Simulation summary

Compound, Case, Functional, Remark, ⁶⁷Zn quadrupolar coupling constant C_Q [MHz], Asymmetry ηQ of the quadrupole coupling tensor
amorphous In-Ga-Zn oxide (In:Ga:Zn = 2:1:1), "Zn atom (neighbours O at 1.89, 1.93 and 2.08 Å; H at 1.72 Å; nearest metal In at 2.93 Å; 1.72 Å from the defect) at an O vacancy holding two H (charge +2; as one H on metal and a hydroxyl; the missing O was bonded to 3 In and 1 Zn; nearest metals Zn at 1.8 Å, In at 2.1 Å, In at 2.4 Å, In at 2.4 Å and Ga at 3.8 Å)", DFT (r2SCAN), such values missed their lab check; a learned potential made the glass, -27.6, 0.59